Crystal  Symmetry  Functional  Result
K2MoCl6  Fm-3m, no. 225  r²SCAN+U  largest atomic moment 1.44 μB; magnetisation 0.00 T; lead of parallel spins over the best other order -1 meV per magnetic atom
K2CrS2  Immm, no. 71  HSE06 hybrid DFT  calculated least direct gap 2.79 eV
K35F39  P2/m, no. 10  r2SCAN meta-GGA  formation energy -2.76 eV/atom
Fr2TaOF5  Cmc21, no. 36  r²SCAN+rVV10  volume 20.6 Å³/atom